## Ca2Ni4PtAs3 (P-4m2)
r²SCAN results
occupation n_4p per As atom: 4.1
centroid of the occupied As 4p PDOS (EF = 0): -4.24 eV

## Co2Ni2Pt (C2/m)
r²SCAN results
occupation n_3d per Co atom: 7.7
centroid of the occupied Co 3d PDOS (EF = 0): -2.88 eV
occupation n_3d per Ni atom: 8.8
centroid of the occupied Ni 3d PDOS (EF = 0): -2.27 eV
occupation n_5d per Pt atom: 9.0
centroid of the occupied Pt 5d PDOS (EF = 0): -4.16 eV

## orthorhombic TaNbRuPt (Pmmm, #47)
r²SCAN results
occupation n_5d per Ta atom: 3.9
centroid of the occupied Ta 5d PDOS (EF = 0): -2.61 eV
occupation n_4d per Nb atom: 4.2
centroid of the occupied Nb 4d PDOS (EF = 0): -2.56 eV
occupation n_4d per Ru atom: 7.3
centroid of the occupied Ru 4d PDOS (EF = 0): -2.50 eV

## orthorhombic La3Mg2Pd3In (Amm2, #38)
r²SCAN results
occupation n_5s per In atom: 1.3
centroid of the occupied In 5s PDOS (EF = 0): -5.61 eV
occupation n_5p per In atom: 2.2
centroid of the occupied In 5p PDOS (EF = 0): -2.11 eV

## monoclinic Tl3Ba2US6 (C2/m, #12)
r2SCAN+rVV10 results
occupation n_5f per U atom: 2.8
barycentre of the filled part of the U 5f band referenced to the valence band edge Ev: -0.77 eV
occupation n_3p per S atom: 4.8
barycentre of the filled part of the S 3p band referenced to the valence band edge Ev: -1.86 eV

## Rb2MnVS4 (Fddd)
r2SCAN+rVV10 results
occupation n_4p per Rb atom: 6.0
barycentre of the filled part of the Rb 4p band referenced to the valence band edge Ev: -11.39 eV
occupation n_3d per Mn atom: 5.4
barycentre of the filled part of the Mn 3d band referenced to the valence band edge Ev: -2.88 eV
occupation n_3d per V atom: 3.8
barycentre of the filled part of the V 3d band referenced to the valence band edge Ev: -2.91 eV

## C16H11AgN4O3 (P-1)
r2SCAN+rVV10 results
occupation n_4d per Ag atom: 9.8
barycentre of the filled part of the Ag 4d band referenced to the valence band edge Ev: -2.12 eV
occupation n_2p per C atom: 2.6
barycentre of the filled part of the C 2p band referenced to the valence band edge Ev: -5.43 eV
occupation n_2p per O atom: 4.5
barycentre of the filled part of the O 2p band referenced to the valence band edge Ev: -3.55 eV

## triclinic AgS2O6F2 (P-1, #2)
r2SCAN+rVV10 results
occupation n_4d per Ag atom: 9.4
barycentre of the filled part of the Ag 4d band referenced to the valence band edge Ev: -2.37 eV
occupation n_3p per S atom: 1.3
barycentre of the filled part of the S 3p band referenced to the valence band edge Ev: -6.65 eV
occupation n_2p per O atom: 4.8
barycentre of the filled part of the O 2p band referenced to the valence band edge Ev: -3.38 eV

## monoclinic La3Ag2Sn4 (C2/m, #12)
r²SCAN results
occupation n_5d per La atom: 2.1
centroid of the occupied La 5d PDOS (EF = 0): -2.04 eV
occupation n_4f per La atom: 0.1
centroid of the occupied La 4f PDOS (EF = 0): -1.53 eV
occupation n_4d per Ag atom: 9.8
centroid of the occupied Ag 4d PDOS (EF = 0): -5.28 eV

## Ta3Al (Pm-3n)
r²SCAN results
occupation n_5d per Ta atom: 4.0
centroid of the occupied Ta 5d PDOS (EF = 0): -1.96 eV
occupation n_3p per Al atom: 2.4
centroid of the occupied Al 3p PDOS (EF = 0): -2.84 eV

## cubic Ca6Ge2NF (Fm-3m, #225)
r²SCAN results
occupation n_4s per Ge atom: 1.7
barycentre of the filled part of the Ge 4s band referenced to the valence band edge Ev: -7.62 eV
occupation n_4p per Ge atom: 4.4
barycentre of the filled part of the Ge 4p band referenced to the valence band edge Ev: -1.41 eV
occupation n_2p per N atom: 4.9
barycentre of the filled part of the N 2p band referenced to the valence band edge Ev: -3.01 eV

## hexagonal V4AlGeC2 (P-6m2, #187)
r²SCAN results
occupation n_4p per Ge atom: 2.9
centroid of the occupied Ge 4p PDOS (EF = 0): -4.11 eV
occupation n_2p per C atom: 3.3
centroid of the occupied C 2p PDOS (EF = 0): -4.68 eV

## tetragonal Ca5Cd3 (P4/mmm, #123)
r²SCAN results
occupation n_4d per Cd atom: 10
centroid of the occupied Cd 4d PDOS (EF = 0): -8.91 eV

## triclinic NH4ZnBP2O8 (P-1, #2)
r²SCAN results
occupation n_2p per B atom: 1.1
barycentre of the filled part of the B 2p band referenced to the valence band edge Ev: -6.76 eV
occupation n_3p per P atom: 1.1
barycentre of the filled part of the P 3p band referenced to the valence band edge Ev: -5.34 eV
occupation n_2p per O atom: 5.1
barycentre of the filled part of the O 2p band referenced to the valence band edge Ev: -2.95 eV

## trigonal Bi2FeO6 (P321, #150)
r2SCAN+U results
occupation n_2p per O atom: 5.0
centroid of the occupied O 2p PDOS (EF = 0): -3.29 eV

## hexagonal Lu3Ni8Al (P63/mmc, #194)
r²SCAN results
occupation n_3p per Al atom: 2.5
centroid of the occupied Al 3p PDOS (EF = 0): -3.64 eV

## tetragonal TiIr2Pt (P4/mmm, #123)
r²SCAN results
occupation n_3d per Ti atom: 2.8
centroid of the occupied Ti 3d PDOS (EF = 0): -2.88 eV
occupation n_5d per Ir atom: 7.9
centroid of the occupied Ir 5d PDOS (EF = 0): -3.35 eV
occupation n_5d per Pt atom: 8.8
centroid of the occupied Pt 5d PDOS (EF = 0): -4.39 eV

## monoclinic SiTeI (C2/m, #12)
r2SCAN+rVV10 results
occupation n_3p per Si atom: 2.5
occupation n_5s per Te atom: 1.8
barycentre of the filled part of the Te 5s band referenced to the valence band edge Ev: -10.81 eV
occupation n_5p per Te atom: 4.2
barycentre of the filled part of the Te 5p band referenced to the valence band edge Ev: -2.27 eV
occupation n_5p per I atom: 5.1

## cubic V4SbTe8 (F-43m, #216)
r2SCAN+rVV10 results
occupation n_3d per V atom: 3.8
centroid of the occupied V 3d PDOS (EF = 0): -1.53 eV
occupation n_5s per Sb atom: 1.8
centroid of the occupied Sb 5s PDOS (EF = 0): -9.76 eV
occupation n_5p per Sb atom: 3.0
occupation n_5s per Te atom: 1.8

## cubic Rb2SeBr6 (Fm-3m, #225)
r2SCAN+rVV10 results
occupation n_4p per Rb atom: 6.0
barycentre of the filled part of the Rb 4p band referenced to the valence band edge Ev: -9.26 eV
occupation n_4p per Se atom: 3.2
occupation n_4p per Br atom: 5.4
barycentre of the filled part of the Br 4p band referenced to the valence band edge Ev: -1.31 eV

## monoclinic KAuBr4 (P21/c, #14)
r2SCAN+rVV10 results
occupation n_3p per K atom: 6.0
barycentre of the filled part of the K 3p band referenced to the valence band edge Ev: -12.15 eV
occupation n_5d per Au atom: 9.2
barycentre of the filled part of the Au 5d band referenced to the valence band edge Ev: -3.88 eV
occupation n_4p per Br atom: 5.4
barycentre of the filled part of the Br 4p band referenced to the valence band edge Ev: -1.66 eV

## tetragonal Ta4NiGe (I422, #97)
r²SCAN results
occupation n_5d per Ta atom: 4.0
centroid of the occupied Ta 5d PDOS (EF = 0): -2.18 eV
occupation n_3d per Ni atom: 8.7
centroid of the occupied Ni 3d PDOS (EF = 0): -2.56 eV
occupation n_4s per Ge atom: 1.2
centroid of the occupied Ge 4s PDOS (EF = 0): -10.07 eV

## monoclinic Cs2HgOH (P21/m, #11)
r2SCAN+rVV10 results
occupation n_1s per H atom: 0.3
centroid of the occupied H 1s PDOS (EF = 0): -7.19 eV

## tetragonal LaIrSiN (P4/nmm, #129)
r²SCAN results
occupation n_5d per La atom: 1.7
centroid of the occupied La 5d PDOS (EF = 0): -3.38 eV
occupation n_4f per La atom: 0.2
centroid of the occupied La 4f PDOS (EF = 0): -2.61 eV
occupation n_5d per Ir atom: 8.1
centroid of the occupied Ir 5d PDOS (EF = 0): -3.59 eV

## rhombohedral ZnGa12Al6 (R-3, #148)
r²SCAN results
occupation n_3p per Al atom: 2.0
centroid of the occupied Al 3p PDOS (EF = 0): -4.33 eV

## hexagonal MgGa2P2 (P63/mmc, #194)
r²SCAN results
occupation n_4s per Ga atom: 1.1
centroid of the occupied Ga 4s PDOS (EF = 0): -7.34 eV
occupation n_4p per Ga atom: 1.9
occupation n_3p per P atom: 4.2
centroid of the occupied P 3p PDOS (EF = 0): -3.66 eV

## tetragonal PrCoGe3 (I4mm, #107)
r²SCAN results
occupation n_4p per Ge atom: 2.7
centroid of the occupied Ge 4p PDOS (EF = 0): -3.54 eV

## rhombohedral Tl2ScInO6 (R3, #146)
r²SCAN results
occupation n_5s per In atom: 0.5
barycentre of the filled part of the In 5s band referenced to the valence band edge Ev: -4.40 eV
occupation n_5p per In atom: 0.7
barycentre of the filled part of the In 5p band referenced to the valence band edge Ev: -2.91 eV
occupation n_2p per O atom: 4.9
barycentre of the filled part of the O 2p band referenced to the valence band edge Ev: -1.71 eV

## triclinic C20H26CdN4O12S2 (P-1, #2)
r2SCAN+rVV10 results
occupation n_2p per N atom: 3.5
barycentre of the filled part of the N 2p band referenced to the valence band edge Ev: -5.12 eV
occupation n_1s per H atom: 0.6
barycentre of the filled part of the H 1s band referenced to the valence band edge Ev: -6.00 eV
occupation n_4d per Cd atom: 10
barycentre of the filled part of the Cd 4d band referenced to the valence band edge Ev: -5.84 eV

## orthorhombic CrVO4 (Imma, #74)
r2SCAN+U results
occupation n_3d per Cr atom: 4.0
barycentre of the filled part of the Cr 3d band referenced to the valence band edge Ev: -2.40 eV
occupation n_3d per V atom: 2.9
barycentre of the filled part of the V 3d band referenced to the valence band edge Ev: -4.59 eV
occupation n_2p per O atom: 4.8
barycentre of the filled part of the O 2p band referenced to the valence band edge Ev: -3.69 eV

## Y2Te3 (P-1)
r2SCAN+rVV10 results
occupation n_4d per Y atom: 1.8
occupation n_5s per Te atom: 1.7
barycentre of the filled part of the Te 5s band referenced to the valence band edge Ev: -10.47 eV
occupation n_5p per Te atom: 4.6
barycentre of the filled part of the Te 5p band referenced to the valence band edge Ev: -2.03 eV

## triclinic C14H14BrF3O2 (P-1, #2)
r2SCAN+rVV10 results
occupation n_2p per C atom: 2.7
barycentre of the filled part of the C 2p band referenced to the valence band edge Ev: -5.14 eV
occupation n_1s per H atom: 0.7
barycentre of the filled part of the H 1s band referenced to the valence band edge Ev: -5.66 eV
occupation n_2p per O atom: 4.5
barycentre of the filled part of the O 2p band referenced to the valence band edge Ev: -4.52 eV